intermetallic SrPt₃In₂ [P6/mmm] / r2SCAN / interband ε2 at 0.5 eV: 21 / interband ε2 at 0.75 eV: 45 / interband ε2 at 1 eV: 50 / interband ε2 at 1.25 eV: 23 / interband ε2 at 1.5 eV: 21 / interband ε2 at 2 eV: 13